r2SCAN meta-GGA gives an O atom (bonded to 1 Ga and 2 Zn; to 1 In, 1 Ga and 1 Zn without the defect; 3.29 Å from the defect) at an O vacancy holding one H (charge -1; as H on metal; the missing O was bonded to 1 In, 1 Ga and 1 Zn; nearest metals In at 1.5 Å, Ga at 1.7 Å, Zn at 1.9 Å, Zn at 3.4 Å and Zn at 3.4 Å) in InGaZnO4 (amorphous, low density, 5.24 g/cm³) (remark: not checked against measurements; a learned potential made the glass; metals trap two of the electrons, and in HSE06 such forms are almost never as stable as charge +1; without the cell's charged background, about 0.2 eV higher per unit of positive charge; with the core hole its sign may differ) an initial-state O 1s binding-energy shift (relative to its element's mean in the defect-free film) of -0.60 eV and an initial-state O 1s binding-energy shift (relative to the same atom without the defect) of -0.19 eV.